Computed values

Calculations on N on O's site next to Si on Al's site in α-Al2O3 (R-3c) (charge -2, atom: Al with 5 O at 1.77 to 2.13 Å and 1 N at 1.91 Å, 1.9 Å from the defect) with r2SCAN yield a Bader charge of Al (ground state) of 2.50 e and a change in the Bader charge of Al (from the perfect crystal) of -0.01 e.
With G0W0@ωB97X-D3(BJ)//ωB97X-D3(BJ), we obtain for gaseous AlMe2(NHtBu) (name: (tert-butylamido)dimethylaluminium) a binding energy of occupied level 1 (counted from the highest, with levels of like energy grouped) of 8.8 eV.
Calculations on the recoil ejection of HfCl from the surface of amorphous HfO2 with 6.7 OH per nm², then with OH replaced by Cl at 0.8 per nm² (kick along the outward normal to the group HfCl as a whole, which has 6 Hf-O bonds to the surface and whose Hf lies 2.19 Å below the highest atom, 1.19 nm² cell at 0 K, one trajectory after a recoil of 14.72 eV, the departing fragment being the kicked atoms with any ligands that hung on them, less any that have broken away) with r²SCAN molecular dynamics (remark: may be off, as the trajectory didn't conserve energy well; a learned potential made the glass) yield a force pulling the departing fragment back (at 148.58 fs) of 2.42 eV/Å, a force pulling the departing fragment back (at 185.18 fs) of -2.86 eV/Å, a force pulling the departing fragment back (at 217.18 fs) of 1.71 eV/Å, a force pulling the departing fragment back (at 251.39 fs) of -1.10 eV/Å and a force pulling the departing fragment back (at 287.3 fs) of 2.47 eV/Å.
With HISS, we obtain for a missing Si atom close to the Si3N4/Si(111) heterointerface (7.0 Å into the Si from interface 1, at a site bonded to 4 Si) (remark: one site in one model; the same calculation in HSE06 missed its lab check) an effective correlation energy U (charge +1) of 0.13 eV and an effective correlation energy U (charge 0) of 0.78 eV.
With PBEsol, we obtain for substitutional beryllium in metallic silver (remark: this method missed its lab check) a relaxation volume of -6.1 Å³, a slope of the formation energy with tensile biaxial strain in the (111) plane of 51 meV/% and a slope of the formation energy with tensile strain under uniaxial stress along [100] of 7 meV/%.
Calculations on dicobalt hexacarbonyl tert-butylacetylene adsorbed on bare β-Si3N4(0001) (coverage 0.67 per nm², reacted: split into Co2C12H9O6 (on N and Si) and H (on N), 1 C-H bond opened) with rev-vdW-DF2//r²SCAN+rVV10 (remark: not checked against measurements; the surface is metastable, as it has a lower form; other products may be lower) yield a reactive adsorption energy from the gas (negative if exothermic) of -6.73 eV.
With ωB97M-V/C-PCM//B3LYP-D4, we obtain for the oxidation of the Si–Ge bond in the SiGe cluster model SiH2(GeH3)-GeH3 by HO2⁻ in water (no further explicit waters, etchant at 1 mol/L, multistep oxidation) (remark: this method missed its lab check; the change with temperature is unreliable; another path, with a much lower barrier, may be taken instead; with so few waters the barrier may be far off; ωB97M-V's barriers for Ge and SiGe are far above those from measured etch rates) a log10 of the Eyring rate per bond in s⁻¹ (80 °C, 1 mol/L of etchant) of 7.7.
Calculations on cobalt incorporated on the zinc sublattice in IGZO (R3m) (ordered model, charge +1, 4 unpaired electrons, no free-carrier scattering, averaged over directions) with HSE06 (partly with r²SCAN force constants) + T-matrix and Boltzmann transport (remark: the same calculation in r2SCAN missed its lab check on dopants that give free carriers; the defect's scattering is probably a little low; leaves out scattering by the defect's spin or reorientation; the change in the bonds probably reaches beyond the atoms calculated; the real, disordered material conducts heat much less well) yield a threshold defect concentration (lowering the lattice thermal conductivity at 300 K by 10%) of 1.1e+20 cm⁻³.
With PBEsol on HSE06 geometries, we obtain for interstitial C (charge +1; spin moment 1 μB; 3.5 Å into the amorphous SiO2 from the interface; nearest its centre are C at 0.0 Å, O at 1.1 Å and O at 2.8 Å) in a stack of SiO2 on a 4H-SiC(1-100) substrate (remark: atoms' shifts narrowly missed their lab check; one small model of the interface; atoms move off their sites) an initial-state O 1s binding-energy shift caused by the defect (one atom 3.4 Å from the defect's centre) of 0.28 eV, an initial-state Si 2p binding-energy shift caused by the defect (one atom 3.4 Å from the defect's centre) of 0.56 eV, an initial-state O 1s binding-energy shift caused by the defect (mean over 2 atoms 3.6 Å from the defect's centre) of 0.45 eV, an initial-state Si 2p binding-energy shift caused by the defect (one atom 3.6 Å from the defect's centre) of 0.27 eV, an initial-state Si 2p binding-energy shift caused by the defect (one atom 3.7 Å from the defect's centre) of 0.43 eV and an initial-state C 1s binding-energy shift caused by the defect (one atom 3.8 Å from the defect's centre) of 0.84 eV.
Calculations on the band of the bend of SiH bonded to two N and O (the higher in wavenumber of 2 such; one mode per cell) at the reacting site after the step O-SiMe3* + SiH(NMe2)3 → O-SiH(NMe2)2* + SiMe3(NMe2) (earlier: SiMe3(NMe2) binds at O-H and loses NMe2 as HNMe2) on α-cristobalite SiO2(101) with 4.9 single silanols per nm² (1.6 nm² cell) with PBEsol (remark: not checked against measurements; the product may have lower forms; rough, from few k-points) yield an infrared intensity (per cell, summed over both in-plane directions) of 280 km/mol.
With HSE06, we obtain for Be on Ga's site next to Te on As's site in CuAu-I ordered InGaAs2 (P-4m2) (an ordered alloy, in its lowest form at each charge) (remark: not checked against measurements) a change in formation energy at a hydrostatic volume change of -1.5% (charge 0) of -8 meV, a change in formation energy at a hydrostatic volume change of +1.5% (charge 0) of 6 meV, a change in formation energy at -2% biaxial strain in the (001) plane (charge 0) of -15 meV, a change in formation energy at +2% biaxial strain in the (001) plane (charge 0) of 7 meV, a change in formation energy at -1% strain under uniaxial stress along [100] of the tetragonal cell in the most favourable orientation (charge 0) of -12 meV and a change in formation energy at +1% strain under uniaxial stress along [100] of the tetragonal cell in the most favourable orientation (charge 0) of -7 meV.
Calculations on Ge-O bond breaking by H3PO4(aq) in GeO modeled as a Ge(OH)-OGeOH cluster (3 further explicit waters, etchant at 1 mol/L, associative path) with LC-ωPBE-D3(BJ)/SMD//B3LYP-D4 (remark: this method missed its lab check; in ωB97M-V/SMD it lies below a neighboring minimum, so is no barrier from that side) yield a Gibbs energy of the second transition state relative to the separated reactants (H transfer, 25 °C) of -21.6 kJ/mol.